Computed values

With PBEsol, we obtain for KAgF2 [P63/mmc] ((11-20) biaxial strain, ε∥ = +3%, ε⊥ = 0) (remark: without LO-TO splitting) a highest zone-center phonon frequency of 313 cm-1.

With PBEsol, we obtain for Y4P3Se [I4/mmm] (remark: without LO-TO splitting) a highest zone-center phonon frequency of 317 cm-1.

Calculations on η-Ti3N2 [R-3m] (at 10 GPa) with GFN1-xTB (tight binding) (remark: without LO-TO splitting) yield a highest zone-center phonon frequency of 446 cm-1.

Calculations on KRhSe2 [R-3m] with PBEsol (remark: without LO-TO splitting) yield a highest zone-center phonon frequency of 235 cm-1.

Calculations on CuNbO3 [C2/m] ((001)-plane biaxial strain: +1.6%) with r2SCAN (remark: without LO-TO splitting) yield a highest zone-center phonon frequency of 888 cm-1.

Calculations on BaVSbO6 [P312] with PET-OMAD-S (machine-learned potential) (remark: without LO-TO splitting) yield a highest zone-center phonon frequency of 670 cm-1.

Calculations on V3N [P6322] with HSE06 (remark: without LO-TO splitting) yield a highest zone-center phonon frequency of 692 cm-1.

Calculations on ZrSnPtS6 [P3m1] (under +0.75% shear between [11-20] and [1-100]) with PET-MAD-S 1.6+D3(BJ) (machine-learned potential) (remark: without LO-TO splitting) yield a highest zone-center phonon frequency of 370 cm-1.

With HSE03, we obtain for Zr3ZnC [Pm-3m] (remark: without LO-TO splitting) a highest zone-center phonon frequency of 625 cm-1.

With PBEsol, we obtain for Ba3LaO4 [C2/m] (-1.5% biaxial strain in the (001) plane) (remark: without LO-TO splitting) a highest zone-center phonon frequency of 373 cm-1.

Calculations on Al2NP [P3m1] with PBEsol (remark: without LO-TO splitting) yield a highest zone-center phonon frequency of 719 cm-1.

With PBEsol, we obtain for Cs4Cd2SnSi [Amm2] (remark: without LO-TO splitting) a highest zone-center phonon frequency of 284 cm-1.

Calculations on TiTaSi [P4/nmm] with HSE06 (remark: without LO-TO splitting) yield a highest zone-center phonon frequency of 398 cm-1.

Calculations on TiAu5 [Cmmm] (at 15 GPa) with EAM (force field) (remark: without LO-TO splitting) yield a highest zone-center phonon frequency of 232 cm-1.

With PET-OMat-S (machine-learned potential), we obtain for PbCdSn2Te4 [P2/m] (-2.4% strain along [001], no Poisson relaxation) (remark: without LO-TO splitting) a highest zone-center phonon frequency of 115 cm-1.

With PBEsol, we obtain for Cs2MoCl4Br2 [I4/mmm] (remark: without LO-TO splitting) a highest zone-center phonon frequency of 314 cm-1.